Simulation summary

When monolayer GeH stacked on monolayer BiTeI is calculated with r2SCAN+rVV10 (remark: unreliable, as it has next to no gap), the binding energy is 8.16 meV/Å² and the interface dipole is 0.01 eV.

When SnS2 on MoO3 is calculated with r2SCAN+rVV10, the binding energy is 9.15 meV/Å², the spacing is 2.875 Å and the interface dipole is -0.02 eV.